DFT results

[r2SCAN+rVV10] Ti_3 on bare Si(100)-p(2×2) featuring buckled surface dimers, no passivation (remark: this method missed its lab check; reactions weren't searched for, so a lower one may exist): energy of a form that breaks surface bonds, relative to the lowest intact form = -0.95 eV
[LDA + Kubo-Greenwood on PBEsol geometries] Mo₃Al [Pm3̄n], vacancies created by randomly removing Al atoms, concentration 12% on the aluminum sublattice, 3.1 per 100 sites overall, frozen ions, orientationally averaged (remark: not checked against measurements; the extrapolation to zero broadening is over 20% unsure; may be somewhat high, as the method gives the perfect crystal a resistivity too): residual resistivity = 23.0 μΩ cm, residual resistivity per defect concentration = 7.4 μΩ cm per % of sites
[optB88-vdW//rev-vdW-DF2] the reaction Ru(cymene)(chd)* → Ru(cyclo[CH2CHCHCHCHCH])(cymene)* + H* on Ru(0001) precovered with 5.7 NH per nm², 1.59 nm² cell, chd: 1,3-cyclohexadiene, cymene: p-cymene (remark: the same calculation in rev-vdW-DF2 missed its lab check on clean surfaces' barriers; any barrier to entering the layer is left out): energy of the transition state relative to the gas-phase reactant = -0.35 eV
[r2SCAN on HSE06 geometries] α-quartz SiO₂, substitutional boron on the silicon site complexed with copper at an interstitial site, charge +1, spin 1/2, about C1 symmetry, nucleus: O with 1 B at 1.59 Å, 1 Si at 1.65 Å and 1 Cu at 1.84 Å, 1.84 Å from the atom with the most spin: quadrupole coupling eQVzz/h of ¹⁷O = 5.94 MHz, net spin on the atom (in its Voronoi cell) = 0.110 electrons
[r2SCAN-D4//ωB97X-D3(BJ)] gas-phase dissociation In(O)Me → InMe + O (remark: not checked against measurements): bond dissociation energy at 0 K = 3.61 eV
[HSE06 on r2SCAN geometries] amorphous In-Ga-Zn oxide (In:Ga:Zn = 1:3:2), Ga atom (bonded to 4 O; 2.98 Å from the defect) at interstitial H (charge -1; as a hydroxyl; nearest metals Zn at 2.4 Å, In at 2.7 Å, Ga at 2.7 Å, Zn at 2.7 Å and In at 2.8 Å) (remark: such values missed their lab check; a learned potential made the glass; metals trap two of the electrons, and in HSE06 such forms are almost never as stable as charge +1; includes a lasting rearrangement of the glass): quadrupole coupling C_Q of ⁷¹Ga = -12.2 MHz
[transition-state theory on optB88-vdW//r2SCAN+rVV10 (no better than guessing on published processes)] bare W(110) versus amorphous SiO2 with 4.1 OH per nm², initial uptake of (cyclopentadienyl)tris(dimethylamido)hafnium after the inhibitor 2,2,6,6-tetramethyl-3,5-heptanedione (enol) (100 Pa; a layer with a one-molecule gap in each cell wherever it stays), precursor at 10 Pa (remark: r2SCAN+rVV10 missed its lab check on sticking probabilities; first steps on ideal surfaces, not a film's selectivity; one patch of a glass that a learned potential made; the slab has a lower form; this approach missed its lab check on selectivity; uptake on SiO2 is rough; uptake on W(110) may be too high): log10 of the uptake rate on W(110) over that on SiO2 (150 °C) = 0.0, log10 of the uptake rate on W(110) over that on SiO2 (250 °C) = 0.0, log10 of the uptake rate on W(110) over that on SiO2 (350 °C) = 0.2
[RPBE on r2SCAN geometries] TiAl₃ [I4/mmm]: formation energy = -0.4 eV per atom [experimental value: TiAl3 (DO22, I4/mmm): formation enthalpy -146.4 kJ/mol (298 K)]
[harmonic transition-state theory on RPBE//rev-vdW-DF2] reaction SiCl₂F₂(a) → SiCl₂F(a) + F(a) on RhSi(011) in the MnP structure with Si termination (axes b < a < c) (remark: further bonds break past the saddle; the reactant is unbound in this method, so this means little): log10 of the forward rate constant in s⁻¹ (200 °C) = 1.7, log10 of the forward rate constant in s⁻¹ (300 °C) = 3.5, log10 of the forward rate constant in s⁻¹ (400 °C) = 4.8
[r2SCAN on HSE06 geometries] 4H-SiC [P63mc], P on C's site next to a vacancy of C, 4H polytype, charge 0, spin 1/2, on the hexagonal site of C and the quasi-cubic site of C, about Cs symmetry, nucleus: C with 4 Si at 1.86 to 1.90 Å, 1.9 Å from the atom with the most spin, mean of 2 alike (remark: this charge is never the stable one): net spin on the atom (in its Voronoi cell) = 0.013 electrons
[ωB97M-V//ωB97X-D3(BJ)] cleavage of the IrCl₃–H bond in gas-phase IrHCl₃ (remark: not checked against measurements): bond dissociation energy at 0 K = 2.61 eV
[r2SCAN+rVV10] nonpolar orthorhombic Pbcn polymorph of ZrO₂ in which Sc occupies 12.5% of the metal positions and F occupies 6.25% of the anion positions, 0 GPa, Zr₂₈Sc₄O₆₀F₄ quasirandom supercell, single configuration: effective coordination number of F = 2.8, mean bond length of F = 2.212 Å
[r2SCAN + transition-state theory with a kT/h prefactor] near-interface oxygen vacancy in a-HfO₂/a-In₃GaZn₂O₈, 2.0 Å into the amorphous In3GaZn2O8 from interface 2, total charge +2, reaction: H in the O vacancy + H on a nearby anion → the vacancy + H2 (remark: one path at one site in one model; not checked against measurements): log10 of the zero-point-corrected forward rate per second (at 125 °C) = -2.4, log10 of the zero-point-corrected forward rate per second (at 400 °C) = 4.1
[r2SCAN+rVV10] OH-terminated a-Al₂O₃ (rearranged) after substitution of Cl for 5.4 OH per nm², 1.11 nm^2 surface supercell (remark: a rebuilt layer, which a real surface needn't reach; from a provisional projection; one patch of a glass that a learned potential made): mean Cl-Al ICOHP (added Cl bonded to 1 Al) = -7.32 eV, mean Cl-Al bond order ICOBI (added Cl bonded to 1 Al) = 0.86
[optB86b-vdW] bilayer of WSSe (Se-W-S from the bottom) on WSSe (S-W-Se from the bottom) sliding from AbA BaB to AbA CbC stacking, anion positions in capital letters, lowest atomic plane first (remark: not checked against measurements; sensitive to the choice of valence shells): interlayer binding energy (in AbA BaB stacking) = 25.50 meV/Å², sliding barrier (out of AbA BaB stacking) = 30.73 meV per unit cell, sliding barrier per area (out of AbA BaB stacking) = 3.398 meV/Å², sliding barrier (out of AbA CbC stacking) = 1.65 meV per unit cell, peak interlayer shear stress (out of AbA BaB stacking) = 677 MPa
[r2SCAN with semicore states] amorphous 1:1:2 indium-gallium-zinc oxide, In atom (bonded to 5 O at 2.07 to 2.27 Å), pristine structure from quench run 5 (remark: such values missed their lab check, which had only other elements; a learned potential made the glass): quadrupole coupling C_Q of ¹¹⁵In = -206 MHz